When monoclinic BeSe₂TeZn₂ in No. 8 is calculated with mBEEF (remark: doubtful: it includes the strain energy of another functional's geometry), the enthalpy of mixing ΔH_mix from the P3m1 end members BeZn₂Te₃ and BeZn₂Se₃ is 19.30 meV atom⁻¹.